| Crystal | Case | Functional | Remark | Result |
|---|---|---|---|---|
| aqueous oxidation of the Si-Si bond of SiF3-SiH2BH3⁻ (a cluster model of boron-doped silicon) by peracetic acid | 3 further explicit waters, etchant at 1 mol/L, multistep oxidation | ωB97M-V/SMD//B3LYP-D4 | this method missed its lab check; in ωB97M-V/SMD it lies below a neighboring minimum, so is no barrier from that side | Gibbs energy of the first transition state relative to the separated reactants (Si-O forms and H transfer, 25 °C) 49.7 kJ/mol |
| the aqueous cleavage of the Ge-Sn bond of GeH2(OH)-SnH3 (a cluster model of GeSn) by F⁻ | 3 further explicit waters, etchant at 1 mol/L, direct path with no adduct | ωB97M-V/C-PCM//B3LYP-D4 | this method missed its lab check | Gibbs energy of the first transition state relative to the separated reactants (Ge-F forms, Ge-O forms and Ge-Sn breaks, 25 °C) 90.9 kJ/mol; Gibbs energy of the intermediate relative to the separated reactants (with the bond broken and a new group on the center, 25 °C) 60.0 kJ/mol; Gibbs energy of the second transition state relative to the separated reactants (H transfer, 25 °C) 100.9 kJ/mol |
| GaCl2(H2O)-NH2 + Br2 reaction in water (Ga–N bond oxidation, cluster model of GaN) | 3 further explicit waters, etchant at 1 mol/L, multistep oxidation | LC-ωPBE-D3(BJ)/SMD//B3LYP-D4 | this method missed its lab check; no saddle was found, so a constrained structure stands in for it; includes the metal's uptake of water; the metal may hold too few waters | Gibbs energy of the first transition state relative to the separated reactants (N-Br forms, 25 °C) 88.6 kJ/mol |
| the aqueous cleavage of the Si-Si bond of SiH(OSiH3)2-SiH3 (a cluster model of silicon's native oxide) by NH2O⁻ | 3 further explicit waters, etchant at 1 mol/L, associative path | r2SCAN-D4/SMD//B3LYP-D4 | this method missed its lab check; in ωB97M-V/SMD it lies below a neighboring minimum, so is no barrier from that side | Gibbs energy of the first transition state relative to the separated reactants (Si-O forms and H transfer, 25 °C) 24.7 kJ/mol |
| aqueous reaction in which a water molecule, assisted by NH3, cleaves the Si-H bond of SiF3-H | 3 further explicit waters, etchant at 1 mol/L, associative path | PBE0-D3(BJ)/SMD//B3LYP-D4 | this method missed its lab check; no saddle was found, so a constrained structure stands in for it; in ωB97M-V/SMD it lies below a neighboring minimum, so is no barrier from that side | Gibbs energy of the first transition state relative to the separated reactants (Si-O forms and 2 H transfers, 25 °C) 32.0 kJ/mol |
| H2O2/NH3 oxidation of the Ge-Ge bond in GeH(OH)2-GeH3, a cluster model of germanium, in water | 3 further explicit waters, etchant at 1 mol/L, its parts already together, multistep oxidation | r2SCAN-D4/SMD//B3LYP-D4 | this method missed its lab check; in ωB97M-V/SMD it lies below a neighboring minimum, so is no barrier from that side | Gibbs energy of the first transition state relative to the separated reactants (Ge-O forms and H transfer, 25 °C) 29.3 kJ/mol |
| the aqueous cleavage of the Si-N bond of Si(NH2)2(OH)-NHSiH3 (a cluster model of silicon nitride) by HF with acetic acid | 3 further explicit waters, etchant at 1 mol/L, its parts already together, associative path | ωB97M-V/C-PCM//B3LYP-D4 | this method missed its lab check | Gibbs energy of the first transition state relative to the separated reactants (Si-F forms, 25 °C) 7.5 kJ/mol; Gibbs energy of the first intermediate relative to the separated reactants (adduct, 25 °C) -46.0 kJ/mol; Gibbs energy of the second intermediate relative to the separated reactants (adduct, 25 °C) -49.2 kJ/mol; Gibbs energy of the third transition state relative to the separated reactants (Si-O forms, 25 °C) -31.7 kJ/mol |
| H2SO4-induced splitting of In(OH)2(H2O)-AsH2 (InAs model cluster) at its In–As bond under aqueous conditions | 3 further explicit waters, etchant at 1 mol/L, its parts already together, a path on which the metal first binds the new group | r2SCAN-D4/SMD//B3LYP-D4 | this method missed its lab check; the vibrations don't confirm a saddle; includes the metal's uptake of water; the metal may hold too few waters | Gibbs energy of the first transition state relative to the separated reactants (In-O forms, 25 °C) -67.7 kJ/mol |
| HF2⁻-mediated W–O bond breaking with NH4⁺ participation in the WO3 model compound WO2(OH)-OWO2OH in water | 3 further explicit waters, etchant at 1 mol/L, its parts already together, a path on which the metal first binds the new group | r2SCAN-D4/SMD//B3LYP-D4 | this method missed its lab check; in ωB97M-V/SMD it lies below a neighboring minimum, so is no barrier from that side; includes the metal's uptake of water; the metal may hold too few waters; forms with a further bridge, which can be much lower, were left out | Gibbs energy of the first transition state relative to the separated reactants (W-F forms and H transfer, 25 °C) -44.8 kJ/mol |
| the aqueous cleavage of the Ge-H bond of GeH3-H by NH2O⁻ | 3 further explicit waters, etchant at 1 mol/L, direct path with no adduct | ωB97M-V/SMD//B3LYP-D4 | this method missed its lab check; no saddle was found, so a constrained structure stands in for it | Gibbs energy of the first transition state relative to the separated reactants (Ge-O forms and Ge-H breaks, 25 °C) 116.3 kJ/mol |
| the aqueous cleavage of the Si-N bond of Si(OH)3-N(CH3)SiH3 (a cluster model of SiCN) by water | 3 further explicit waters, in pure water, associative path | ωB97M-V/SMD//B3LYP-D4 | this method missed its lab check; in ωB97M-V/SMD it lies below a neighboring minimum, so is no barrier from that side | Gibbs energy of the first transition state relative to the separated reactants (Si-O forms, 25 °C) 74.4 kJ/mol |
| OH⁻-induced splitting of SiF3-OSiH3 (SiO2 model cluster) at its Si–O bond under aqueous conditions | no further explicit waters, etchant at 1 mol/L, associative path | DLPNO-CCSD(T)/CBS//B3LYP-D4 plus ωB97M-V/SMD solvation | this method missed its lab check; no saddle was found, so a constrained structure stands in for it; with so few waters the separated reactants lie too high, so the etchant seems too reactive | Gibbs energy of the first transition state relative to the separated reactants (Si-O forms, 25 °C) 20.6 kJ/mol |